Formula; Symmetry; Functional; Result
MgPd5Te; P4/mmm; r²SCAN; resistivity × MFP, worst axis 27.6 ×10⁻¹⁶ Ω m²
Ru2CrSb; Fm-3m; r²SCAN; "5p-projected electron count per Sb site in the occupied bands 3.2; centre of gravity of the occupied Sb 5p states with respect to the Fermi energy -5.47 eV"
Li3Ce2PuS6; C2/m; HSE; calculated energy band gap 2.32 eV
SrNi2Si; Pmmn; r²SCAN; "Ni–Si nearest-neighbor distance 2.32 Å; Sr–Ni nearest-neighbor distance 3.00 Å"
Au2GaBi; Pmmn; r²SCAN; "reflectance at 450 nm 70 %; reflectance at 550 nm 76 %; reflectance at 633 nm 78 %; reflectance at 650 nm 78 %"
Y4CTe2S; P2/m; HSE; calculated energy band gap 0.00 eV
SrLuIO6; P-31c; r²SCAN; "ab-plane effective electron mass 0.61 m₀; electron m* (∥ c) 0.91 m₀"
Nd2Sb; I4/mmm; r2SCAN+rVV10; mass per unit volume 7.45 g/cm3
β-C2H2O4; -; r2SCAN+rVV10; "electron DOS effective mass 5.9 m₀; conduction band effective density of states Nc at 300 K 3.6e+20 cm^-3; gap to the next-higher conduction band 0.00 eV; effective mass of holes 1.8 m₀; hole density-of-states effective mass 3.8 m₀; effective DOS Nv (T = 300 K) 1.8e+20 cm^-3"
Sr2CaLaIr; P4/mmm; r²SCAN; "unscreened Drude plasma energy 2.82 eV; minimum unscreened ħω_p over polarizations 2.73 eV; lowest plasmon energy 7.18 eV; negative of the ratio of the real to the imaginary part of the permittivity at 633 nm 0.14; solar absorptance at zero transmittance 43 %; T_lum (film thickness 10 nm) 38 %"
Sc2Pd9Sb; P4/mmm; r²SCAN; "absolute value of the nuclear quadrupole coupling constant of antimony 33.7 MHz; highest Sb NQR frequency 10.1 MHz"
Ni3Mn2Ti(PO4)6; P1; r2SCAN+U; "average Bader volume per Ni atom 8.8 Å^3; average Bader volume per Mn atom 8.8 Å^3; average Bader volume per Ti atom 7.0 Å^3; average Bader volume per P atom 2.8 Å^3; average Bader volume per O atom 14.7 Å^3"
Ni4InSb12; Im-3; r²SCAN; "partial DOS of Ni 3d states at EF per eV and Ni atom 0.67; partial DOS of In 5s states at EF per eV and In atom 0.042; partial DOS of In 5p states at EF per eV and In atom 0.38; partial DOS of Sb 5s states at EF per eV and Sb atom 0.096; partial DOS of Sb 5p states at EF per eV and Sb atom 0.38"
NbV4Fe5; P4/mmm; r²SCAN; "average Bader charge of Nb 0.68 e; average Bader charge of V 0.80 e; average Bader charge of Fe -0.78 e"
SrB2Se4; R-3; r2SCAN+rVV10; average electron effective mass 1.40 m₀
Ba2LaMnTe5; Cmc21; r2SCAN+rVV10; "electron m* (∥ c) 4.2 m₀; me* along b 5.9 m₀; conduction-band effective mass along a 12 m₀"
LaMg2NbN4; Pmn21; r²SCAN; VB1–VB2 splitting 0.03 eV
Ba2AgTl3; Cm; r²SCAN; "ε″ (interband, 3 eV) 12; ε″ (interband, 5 eV) 3.8"
MnCo2; I4/mmm; r²SCAN; "3d-projected electron count per Mn site in the occupied bands 5.8; centre of gravity of the occupied Mn 3d states with respect to the Fermi energy -2.19 eV; 3d-projected electron count per Co site in the occupied bands 7.7; centre of gravity of the occupied Co 3d states with respect to the Fermi energy -2.76 eV"
Cs2RbTiF6; P-1; r2SCAN+U; "average Bader charge of Cs 0.92 e; average Bader charge of Rb 0.90 e; average Bader charge of Ti 2.19 e; average Bader charge of F -0.82 e"
TaRuRhGa; I-4m2; r²SCAN; "absolute value of the nuclear quadrupole coupling constant of gallium 3.66 MHz; highest Ga NQR frequency 1.83 MHz"
Tl2CdTiO4; Pmn21; r2SCAN+rVV10; cell volume per atom 18.6 A^3/atom
C12H12N2O2S; P-1; r2SCAN+rVV10 shifted to the HSE06 gap; "direct optical absorption onset E_onset at 1 μm⁻¹ 2.89 eV; calculated absorption edge offset above Eg 0.15 eV; direct optical absorption onset E_onset at 10 μm⁻¹ 3.02 eV; direct optical absorption coefficient α at λ = 589 nm 0.00 per μm; theoretical maximum power conversion efficiency of a 0.5 μm thick solar cell from direct absorption 5.5 %"
La4Ag3O4S4; I-42m; r²SCAN; "ε″ (interband, 3 eV) 0.64; ε″ (interband, 5 eV) 6.3"